Computed values

r2SCAN run on Al5Ni2Sc [I4/mmm] finished: mean interband ε2 from 800 to 2500 nm = 28
r2SCAN run on In3Y2Zr [P4/mmm] finished: mean interband ε2 from 800 to 2500 nm = 24
r2SCAN run on Al3MgZr5 [P6_3/mcm] finished: mean interband ε2 from 800 to 2500 nm = 27
r2SCAN run on TiPd3 [P63/mmc] finished: mean interband ε2 from 800 to 2500 nm = 31
r2SCAN run on Hf3MoZn2 [Cmmm] finished: mean interband ε2 from 800 to 2500 nm = 33
r2SCAN run on Ca2Au9Sn [R-3m] finished: mean interband ε2 from 800 to 2500 nm = 54
r2SCAN run on IrPd5Ti2 [Pbam] finished: mean interband ε2 from 800 to 2500 nm = 32
r2SCAN run on GdScSi [I4/mmm] finished: mean interband ε2 from 800 to 2500 nm = 17